Computed values

crystal; case; functional; remark; non-dissociative adsorption energy (negative if bound) [eV]
bare TiN(100); "tricarbonyl(trimethylenemethane)ruthenium adsorbed on a full inhibitor layer of 2,2,6,6-tetramethyl-3,5-heptanedione (enol) (bound by Hthd → C11H19O2* + ½ H2; 1.7 per nm²), less one molecule per cell,, 1.78 nm² cell"; r2SCAN+rVV10; "not checked against measurements; its electronic state is in doubt"; -1.51
clean (0001) facet of Ru; "H2O adsorbed on a full inhibitor layer of isopropanol (bound by iPrOH → C3H7O* + ½ H2; 3.8 per nm²), 1.57 nm² surface unit cell"; optB88-vdW//r2SCAN+rVV10; "r2SCAN+rVV10 missed its lab check on layers' densities and losses; includes a rearrangement of the surface"; -0.52
amorphous SiO2 with 4.1 OH per nm²; "(ethylcyclopentadienyl)(pyrrolyl)ruthenium adsorbed on a full inhibitor layer of (dimethylamino)trimethylsilane (bound by SiMe3(NMe2) + H* → SiC3H9* + C2H7N; 2.8 per nm²), 1.45 nm² cell"; r2SCAN+rVV10; "not checked against measurements; one patch of a glass that a learned potential made; the slab has a lower form"; -0.62
Si₀.₅Ge₀.₅(100) surface in which each Si–Ge dimer has OH on Si and H on Ge, with the OH alternating between the two sides of the row; "bis(ethylcyclopentadienyl)ruthenium adsorbed on a full inhibitor layer of (dimethylamino)trimethylsilane (bound by SiMe3(NMe2) + H* → SiC3H9* + C2H7N; 3.3 per nm²), 1.22 nm² surface unit cell"; rev-vdW-DF2//r2SCAN+rVV10; "not checked against measurements; one random arrangement of the alloy"; -0.49
OH-terminated amorphous HfO₂ (6.7 OH nm⁻²); "HfCl4 adsorbed on a full inhibitor layer of imidazole (bound by imidazole + OH* → C3H3N2* + H2O; 3.3 per nm²), 1.19 nm² surface unit cell"; r2SCAN+rVV10; "not checked against measurements; one patch of a glass that a learned potential made"; -2.13
clean (110) facet of W; "HfCl4 adsorbed on a full inhibitor layer of pyridine (bound by pyridine → C5H4N* + ½ H2; 4.7 per nm²), 1.48 nm² surface unit cell"; rev-vdW-DF2//r2SCAN+rVV10; "not checked against measurements; the inhibitors move aside, over an unknown barrier"; -0.75
bare Mo(110); "AlCl3 adsorbed on a full inhibitor layer of (dimethylamino)trimethylsilane (bound by SiMe3(NMe2) → SiC5H14N* + ½ H2; 2.0 per nm²), less one molecule per cell,, 1.54 nm² cell"; optB88-vdW//r2SCAN+rVV10; not checked against measurements; -2.92
amorphous Al2O3 with 7.2 OH per nm²; "MoCl5 adsorbed on a full inhibitor layer of pinacolborane (bound by HBpin + H* → BC6H12O2* + H2; 2.7 per nm²), 1.11 nm² cell"; r2SCAN+rVV10; "not checked against measurements; one patch of a glass that a learned potential made; the slab has a lower form"; -0.67